Computed values

With r2SCAN meta-GGA, we obtain for B_Si at the a-Ti₀.₅₀Si₀.₅₀/Si contact (plane 5, site 8, 4 Si neighbours, wide sample 1) a volume added by the dopant of -10.2 Å³, an energy left once the dopant is taken out of 0.00064 eV and a volume change left once the dopant is taken out, in size of 0.024 Å³.

With r2SCAN meta-GGA, we obtain for Si-site In at the junction of amorphous Hf₀.₅₀Si₀.₅₀ with Si (sample no. 4, layer 2, site no. 4, local environment: 1 Hf, 4 Si) a volume added by the dopant of 8.30 Å³, an energy left once the dopant is taken out of 0.0014 eV and a volume change left once the dopant is taken out, in size of 0.092 Å³.

With r2SCAN meta-GGA, we obtain for the phosphorus dopant replacing silicon at site 3 of plane 1, next to 3 Ni, 2 Ge and 1 Si atoms, at the interface between Si₀.₅Ge₀.₅ and amorphous Ni₀.₅₀(Si,Ge)0.50 (sample 3) a volume added by the dopant of -2.61 Å³, an energy left once the dopant is taken out of 0.0019 eV and a volume change left once the dopant is taken out, in size of 0.074 Å³.

Calculations on the Sn-for-Ge substitution at plane 4, site 5 (1 Ge + 3 Si coordination) in wide sample 3 of the a-Ti₀.₅₀(Si,Ge)0.50-on-Si₀.₅Ge₀.₅ contact with r2SCAN meta-GGA yield a volume added by the dopant of 5.32 Å³, an energy left once the dopant is taken out of -0.00055 eV and a volume change left once the dopant is taken out, in size of 0.097 Å³.

Calculations on substitutional Ga at Ge site 15, coordinated by 6 Ti, 1 Ge and 1 Si, on the film side of the a-Ti₀.₅₀(Si,Ge)0.50/Si₀.₅Ge₀.₅ interface (wide sample 3) with r2SCAN meta-GGA yield a volume added by the dopant of -0.799 Å³, an energy left once the dopant is taken out of 0.0011 eV and a volume change left once the dopant is taken out, in size of 0.070 Å³.

Calculations on sample 24 of the Si/amorphous Ti₀.₅₀Si₀.₅₀ junction with Si replaced by Se at site 12 of the film (neighbour shell of 5 Ti and 3 Si) with r2SCAN meta-GGA yield a volume added by the dopant of 7.60 Å³, an energy left once the dopant is taken out of 0.00074 eV and a volume change left once the dopant is taken out, in size of 0.054 Å³.

With r2SCAN meta-GGA, we obtain for the In-for-Ge substitution at plane 1, site 3 (2 Ge + 2 Si coordination) in a-Ti₀.₅₀(Si,Ge)0.50-on-Si₀.₅Ge₀.₅ contact sample 7 a volume added by the dopant of 4.86 Å³, an energy left once the dopant is taken out of -0.00036 eV and a volume change left once the dopant is taken out, in size of 0.28 Å³.

With r2SCAN meta-GGA, we obtain for sample 14 of the contact of amorphous Ti₀.₅₀Si₀.₅₀ on silicon with Si replaced by S at plane 2, site 1 (4 Si neighbours) a volume added by the dopant of -10.4 Å³, an energy left once the dopant is taken out of 0.00047 eV and a volume change left once the dopant is taken out, in size of 0.36 Å³.